tetragonal CaRhFeGe2 in I-4m2 by PBEsol => net magnetic moment 0.1 μB/atom
rhombohedral NaIrF6 in R-3m by r²SCAN => net magnetic moment 0.2 μB/atom
cubic UPb in Pm-3m by HSE06 => net magnetic moment 1.9 μB/atom
rhombohedral Mg2Fe3Ga in R-3m by LDA => net magnetic moment 1.0 μB/atom
tetragonal VMoF6 in I4/mmm by PBEsol (remark: doubtful) => net magnetic moment 0.6 μB/atom
CoAu2Al2 in I4/mmm by PBEsol => net magnetic moment 0.3 μB/atom
monoclinic Mg4MnCd3S4Te4 in Cm, under uniaxial strain of +1.5% in the [010] direction by PBEsol => net magnetic moment 0.3 μB/atom
rhombohedral WCo3 in R-3m by v2-sregTM => net magnetic moment 0.3 μB/atom